Crystal & Space group & Theory & Result \\
\hline
ScPd$_{2}$Sb & Immm & PET-OMat-S (machine-learned potential) & VRH shear modulus G 22.91 GPa; Young's modulus (Voigt–Reuss–Hill average) 64.45 GPa; relative energy E$_{rel}$ (reference: Fm$\bar{3}$m structure) -13.10 meV atom⁻¹; ν$_{VRH}$ 0.407; isotropic aggregate V$_{P}$ 4.091 km s⁻¹; aggregate shear-wave velocity V$_{S}$ 1.621 km s⁻¹ \\
CaSiN$_{2}$ (calcium silicon nitride) & I$\bar{4}$2d & MACE-MPA-0 (machine-learned potential) & VRH shear modulus G 67.11 GPa; Young's modulus (Voigt–Reuss–Hill average) 172.4 GPa; stiffness matrix element C11 314.4 GPa; stiffness matrix element C12 47.83 GPa; stiffness matrix element C13 103.6 GPa; stiffness matrix element C33 134.2 GPa \\
KTaN$_{2}$ & Fd$\bar{3}$m & PET-MAD-S 1.6+D3(BJ) (machine-learned potential) & VRH shear modulus G 26.33 GPa; Young's modulus (Voigt–Reuss–Hill average) 72.83 GPa; stiffness matrix element C11 119.0 GPa; stiffness matrix element C12 95.93 GPa; stiffness matrix element C44 45.31 GPa; ν$_{VRH}$ 0.383 \\
Ti$_{2}$Co$_{3}$Ga & R$\bar{3}$m & MACE-MPA-0 (machine-learned potential) & VRH shear modulus G 65.65 GPa; Young's modulus (Voigt–Reuss–Hill average) 175.6 GPa; stiffness matrix element C11 298.3 GPa; stiffness matrix element C12 129.0 GPa; stiffness matrix element C13 126.7 GPa; stiffness matrix element C33 264.0 GPa \\